DFT results

PET-OMAD-S (machine-learned potential) run on Si3C5, 2D sheet (remark: doubtful: the cell and its end members may not have kept one structure) finished: energy of mixing from C and Si as such sheets = 268.6 meV/atom